GaAlNAs (space group Pmn2$_1$), (100) surface, 5.2 Å thick layer / mBEEF / ionization energy: 5.41 eV